(111) surface of TiN with a full NH overlayer where the next nitrogen layer would lie, surface Ti atom (bonded to 5 N, and to N of the adsorbate; 1.1 Å below the adsorbate-free surface's top heavy atom; one of 2 alike) beside adsorbed atomic N, surface coverage 1.08 nm⁻² / PBEsol ΔSCF on r2SCAN+rVV10 geometries (remark: its lab check passed, but had no case like this; an idealized termination; a bond of the surface opens) / Ti 2p3/2 CLS relative to the substrate component: -0.07 eV
hydroxylated anatase TiO2(001), with 4.7 terminal OH per nm², surface Ti atom (bonded to 5 O, and to O of the adsorbate; 1.6 Å below the adsorbate-free surface's top heavy atom; one of 2 alike) beside intact adsorbed Si(nPr)(OMe)3, coverage 0.78 per nm² / HSE06 ΔSCF on r2SCAN+rVV10 geometries (remark: its lab check passed, but had no case like this; the real surface's full reconstruction is left out; less sure, as electrons probably drifted into a level that the hole pulls down; less sure for a transition metal in a compound) / Ti 2p3/2 CLS relative to the substrate component: -0.10 eV